First-principles data

| compound | symmetry | method | calculated G0W0 band gap without excitonic effects [eV] |
|---|---|---|---|
| CsGaSe₂-mC16 | - | G0W0 from r2SCAN, before the exciton | 4.35 |
| Sr₃Ga₄O₉ | #2 | G0W0 from r2SCAN, before the exciton | 5.52 |
| antifluorite Na2Se | Fm-3m | G0W0 from r2SCAN, before the exciton | 4.22 |
| Pb2CrO5 | C2/m | G0W0 from r2SCAN, before the exciton | 3.42 |
| Ruddlesden–Popper antiperovskite Li₇O₂Br₃ | - | G0W0 from r2SCAN, before the exciton | 7.12 |
| actinium trifluoride (AcF₃) | #194 | G0W0 from r2SCAN, before the exciton | 10.68 |
| LiBeBO₃ | #9 | G0W0 from r2SCAN, before the exciton | 11.34 |
| Rb₂ZrBr₆ | #225 | G0W0 from r2SCAN, before the exciton | 5.09 |